With r2SCAN meta-GGA, we obtain for Tb5O4(SeO3)2Cl3 (space group C2/m) a phonon cut-off frequency ν_max of 945 cm^-1, a frequency of the uppermost LO branch as q → 0 of 945 cm^-1, a mean vibrational frequency of 298 cm^-1, a θD (from mean phonon frequency) of 571 K, a widest phononic band gap of 159 cm^-1 and an E_ZPE of 55.3 meV atom⁻¹.